LDA gives Sc3Cu (space group Immm) (remark: doubtful: it includes the strain energy of another functional's geometry) a ΔEf of -0.1 eV/atom.